Simulation summary

WNbSe2Te2 [P3m1], W_Nb^0, 24 atoms per supercell
functional: LDA
remark: doubtful
density of states within about 0.4 eV of the Fermi level: 0.357 states/eV per atom